Simulation summary

At the optB88-vdW level, HfIr2Pt in Cmmm shows a density of states within about 0.4 eV of the Fermi level of 0.561 states/eV per atom.

According to TM, Ba2NiSbO6 in Fm-3m (remark: doubtful: the average over energy may be far from the value at the Fermi level itself, and can even change the other way) has a density of states within about 0.4 eV of the Fermi level of 0.206 states/eV per atom.